Simulation summary

According to r2SCAN, lanthanum yttrium oxide (La7YO12) in Pm, no. 6 (+1.6% biaxial strain parallel to (001)) has a cell volume per atom of 15.8 Å³ per atom.